| formula | symmetry | method | m*_h (16° off [10−1]) [m₀] | effective hole mass parallel to b [m₀] | m*_h (24° off [101]) [m₀] |
|---|---|---|---|---|---|
| monoclinic InCr5Se8 (indium chromium selenide) | Cm, no. 8 | r²SCAN | 0.72 | 2.3 | 5.9 |